RPBE ΔSCF on r²SCAN+rVV10 geometries predicts that a surface Ta atom (bonded to 5 N, and to C of the adsorbate; 0.6 Å below the adsorbate-free surface's top heavy atom; one of 2 alike) beside reacted CF (split into C (on N and Ta) and F (on Ta)) on structurally distorted (100)-oriented cubic TaN with a bare surface (adsorbed at an areal density of 0.65/nm²) (remark: its lab check passed, but had no case like this; the thin slab distorts; the surface is metastable, as it has a lower form; the slab is probably too thin, so it may be 0.4 eV off; its calibration, in a metal, may not carry over; other products may be lower) has a binding energy of the Ta 4f7/2 photoemission line (zero at the Fermi level, calibrated using one measured line) of 23.84 eV.
PBEsol on HSE06 geometries predicts that C on Si's site next to Hf on Si's site in beta-Si3N4 (P63/m) (charge -1, spin 1/2, about Cs symmetry, nucleus: Hf with 5 N at 2.01 to 2.30 Å, part of the defect, 2.97 Å from the atom with the most spin) has an atomic spin population (Voronoi partitioning) of 0.039 electrons.
r²SCAN+rVV10 gives one Re atom on free-standing single-layer 1T-PtSe2 with one Pt atom removed (as-landed position, atom supplied from below) (remark: this method missed its lab check) a height above the mid-plane of the sheet of 0.32 Å.
r²SCAN with a full core hole predicts that a random O atom in amorphous Ga-Zn oxide (Ga:Zn = 1:5) (defect-free) (remark: such values missed their lab check; a learned potential made the glass) has a center of gravity of the O K-edge absorption between 528 and 548 eV, averaged over the 3 sites with 2 Ga and 1 Zn nearest neighbors (1 eV broadening, calibrated against the experimental ZnO peak) of 538.89 eV, a center of gravity of the O K-edge absorption between 528 and 548 eV, averaged over the 6 sites with 1 Ga and 2 Zn nearest neighbors (1 eV broadening, calibrated against the experimental ZnO peak) of 538.70 eV, a center of gravity of the O K-edge absorption between 528 and 548 eV, averaged over the 22 sites with 1 Ga and 3 Zn nearest neighbors (1 eV broadening, calibrated against the experimental ZnO peak) of 538.62 eV and a centroid of the O K-edge X-ray absorption spectrum between 528 and 548 eV, broadened by 1 eV, aligned to the experimental peak of ZnO and averaged over the 24 sites where O is coordinated by 4 Zn of 538.55 eV.